Formula & Theory & Remark & Substitution energy of Hf for Rh relative to bulk Hf and bulk Rh [eV] & E$_{seg}$ (vs. equivalent site 5.2 Å deep, negative when this site is preferred) [eV] \\
\hline
Hf_Rh in Rh(110) (site depth 4.0 Å) & BEEF-vdW on rescaled rev-vdW-DF2 geometries & the same calculation in rev-vdW-DF2 missed its lab check on pure metals & -2.68 & -0.11 \\